Computed values

crystal  symmetry  system  theory  Bader charge of the K atom in charge state -2 [e]
ordered Ga$_{0.125}$Al$_{0.875}$N  Cm  potassium incorporated on the gallium sublattice ($\mathrm{K_{Ga}}$), alloy with an ordered atomic arrangement  r2SCAN meta-GGA  0.68